Simulation summary

At the r2SCAN meta-GGA level, CoRuPt2Ni4Si8 (space group Cm) shows a mean nearest-neighbour (NN) distance of cobalt for a coordination number of 10 of 2.520 Å and a mean nearest-neighbour (NN) distance of ruthenium for a coordination number of 10 of 2.563 Å.